DFT results

DFT-HSE06 predicts that substitutional Pd on the Hf site in baddeleyite-type HfO2 (charge -1, spin 1/2, about C1 symmetry, nucleus: O with 3 Hf at 2.14 to 2.25 Å and 1 Pd at 2.16 Å, 2.16 Å from the atom with the most spin) has an isotropic ¹⁷O hyperfine coupling a of -10.6 MHz, an axial ¹⁷O hyperfine coupling b (A∥ = a + 2b) of -3.34 MHz, a quadrupole coupling eQVzz/h of ¹⁷O of -3.16 MHz, a field-gradient asymmetry η of 0.22, a net spin on the atom (in its Voronoi cell) of 0.015 electrons and a net s spin on the atom (in its PAW sphere) of 0.001 electrons.
DD-PBE0 on HSE06 geometries predicts that Y on Al's site next to interstitial O in α-Al2O3 in R-3c (charge +2, spin 1, about C1 symmetry, nucleus: O with 3 Al at 1.90 to 2.17 Å, 1 O at 2.08 Å and 1 Y at 2.35 Å, 4.87 Å from the atom with the most spin) has an isotropic ¹⁷O hyperfine coupling a of -28.7 MHz, an axial ¹⁷O hyperfine coupling b (A∥ = a + 2b) of -50.3 MHz, a quadrupole coupling eQVzz/h of ¹⁷O of -9.64 MHz and a net spin on the atom (in its Voronoi cell) of 0.615 electrons.
r2SCAN on HSE06 geometries predicts that Ga on Hf's site next to Ga on Hf's site in HfZrO4 in Pc (polar orthorhombic phase, Hf and Zr in alternate (001) planes, charge -1, spin 1/2, about C1 symmetry, nucleus: O with 1 Ga at 1.90 Å, 1 Zr at 2.16 Å and 1 Hf at 2.23 Å, 2.88 Å from the atom with the most spin) (remark: this charge is never the stable one; in a test radical the isotropic part was over 25% off the all-electron value) has an isotropic ¹⁷O hyperfine coupling a of -7.10 MHz and an axial ¹⁷O hyperfine coupling b (A∥ = a + 2b) of -6.22 MHz.